{"formula": "PH3 on 4H-polytype SiC(000-1) whose top C atoms each carry one H", "case": "coverage 1.02 per nm², intact", "xc": "r2SCAN+rVV10", "net QTAIM charge of the adsorbate [e]": 0.00, "ΔE_vac on adsorption [eV]": -0.05}
{"formula": "adsorbate-free AlN(10-10)", "case": "ordered monolayer of the phosphonic acid C11H25O3P (R-PO(OH)2 → RPO3H* + H*, R = undecyl, H* on a surface anion), 4.32 molecules per nm², 2 per cell", "xc": "rev-vdW-DF2", "remark": "protons moved, so the layer isn't quite the equation's product; the molecules pull a cation off the surface, and may etch it", "gauche defect count of the molecular tails [per cell]": 0, "average number of molecule–surface bonds [per molecule]": 3, "average O–Al bond length (molecule–surface) [Å]": 1.84}
{"formula": "diamond (C)", "case": "scandium substitutional (Sc_C), net spin 0 μB at charge +1 and 1 μB at charge 0", "xc": "r2SCAN meta-GGA", "remark": "the spin is unsure; may be a broken-symmetry spin state; such barriers missed their lab check, and real ones can be far lower", "non-radiative hole-capture barrier by Marcus theory, starting from charge state 0 [eV]": 0.11}
{"formula": "unsupported (011) nanosheet comprising 8 cationic layers of m-Hf0.5Zr0.5O2 (P21/c)", "case": "Hf and Zr in alternate planes, with 3 HCl taken up on each face per 38 Å² cell", "xc": "r2SCAN+rVV10", "remark": "not checked against measurements; some molecules are loosely bound and turn easily; sensitive to the arrangement of H", "magnitude of the vacuum-level step across the film [eV]": 0.78, "ionisation energy minus that of the adsorbate-free film (taken from the bulk valence band edge, mean of both sides) [eV]": 2.07}
{"formula": "MeOH adsorbed on GaN(10-10), with one OH on each top Ga and one H on each top N", "case": "coverage 1.01 per nm², intact", "xc": "rev-vdW-DF2//r2SCAN+rVV10", "remark": "not checked against measurements", "adsorption energy, defined as E(adsorbate/surface) − E(surface) − E(free adsorbate) [eV]": -0.70}
{"formula": "diffusion of the pair of substitutional Mn and a vacancy on Al sites along the (112)[1-10] symmetric tilt grain boundary in θ-CuAl2", "xc": "RPBE", "remark": "not checked against measurements; the defect's lowest form includes an antisite, and might come apart", "E_seg relative to the same defect in bulk CuAl2 (negative = bound) [eV]": -1.23}
{"formula": "single Au adatom on the Rh(110) surface", "xc": "RPBE", "remark": "the same calculation in r2SCAN+rVV10 missed its lab check on metal adatoms", "adsorption energy relative to the free atom (negative = bound) [eV]": -2.926}
{"formula": "V_O with added F near the a-HfO2/a-Al2O3 interface", "case": "0.9 Å into the amorphous Al2O3 from interface 1", "xc": "HSE06 hybrid DFT", "remark": "one site in one model; not checked against measurements", "binding energy relative to interstitial F 5.5 Å into amorphous Al2O3, bound positive, Fermi level at the amorphous HfO2 conduction band edge [eV]": -0.97}
{"formula": "amorphous ternary oxide containing gallium and zinc in a mole ratio of 1 to 1", "case": "O atom (neighbours Ga at 1.82 Å (which has 3 O), Zn at 1.90 Å (4 O), Ga at 1.96 Å (5 O); 3.02 Å from the defect) at an O vacancy holding one H (charge 0; as H on metal; the missing O was bonded to 1 Ga and 3 Zn; nearest metals Zn at 1.8 Å, Zn at 1.9 Å, Ga at 1.9 Å, Ga at 2.9 Å and Zn at 3.0 Å)", "xc": "LAK on r2SCAN geometries", "remark": "a learned potential made the glass; it may ionize in a larger cell; this form is never the stable one in HSE06", "s-orbital spin population in the atom's PAW sphere [electrons]": 0.007, "atomic p spin population (PAW sphere) [electrons]": 0.046}
{"formula": "adsorbate-free monoclinic HfO2(-111)", "case": "band of the Si-N stretch of N bonded to two C, Hf and Si (mixed with the symmetric Si-C stretch of CH3 bonded to Si; symmetric N-C stretch of CH3 bonded to N; one mode per cell) at the reacting site after the step SiMe2(NMe2)2 → SiMe2(NMe2)* + NMe2*, 1.3 nm² cell", "xc": "r2SCAN+rVV10", "remark": "the product may have lower forms", "mean length of the bonds involved in the stretch [Å]": 1.804, "Cartesian interatomic force constant along the bond [eV/Å²]": 12.7, "proportion of the band due to the named motion [%]": 31}
{"formula": "boron nitride", "sg": "F-43m, cubic", "case": "Cu at the B position, M_tot = 2 μ_B at q = 0, M_tot = 1 μ_B at q = -1, metastable state at q = 0", "xc": "HSE06 + one-dimensional multiphonon theory", "remark": "the carrier changes its orbital on the way; from an extrapolated curve; other routes probably dominate; such values missed their lab check badly, and real capture can be far faster", "hole trapping cross-section at 300 K, direct multiphonon mechanism, trap charge -1 before capture [cm²]": 1.7e-19, "hole trapping cross-section at 150 K, direct multiphonon mechanism, trap charge -1 before capture [cm²]": 2.3e-19, "hole trapping cross-section at 450 K, direct multiphonon mechanism, trap charge -1 before capture [cm²]": 2.1e-19, "nonradiative hole capture coefficient at 300 K, direct multiphonon emission, for a centre initially in charge state -1 [cm³/s]": 2e-12, "activation energy of the hole capture cross section near 300 K for charge state -1 [eV]": 0.00}
{"formula": "adsorbate-free Pt(111)", "case": "Cl atom (in Cl3W; bonded to W; one of 3 alike) of the adsorbed product of the step WCl4* → WCl3* + Cl* (earlier: WCl5 dissociates at its bond to Cl), coverage 0.94 per nm²", "xc": "r2SCAN ΔSCF on r2SCAN+rVV10 geometries", "remark": "its lab check passed, but had no case like this; the program warned about the relaxation's electronic state; the product may have lower forms", "binding energy of the Cl 2p3/2 photoemission line (zero at the Fermi level, calibrated using one measured line) [eV]": 198.23}